Calculated properties

- Nb in hcp Ru at the symmetric tilt grain boundary with boundary plane (11$\bar{2}$3) and rotation axis [1$\bar{1}$00], replacing Ru at the most open boundary site, coverage of one solute atom per 0.83 nm²: DFT (r2SCAN) (remark: this method missed its lab check) solute segregation energy, referenced to a substitutional site in bulk Ru (negative values favour segregation) -0.90 eV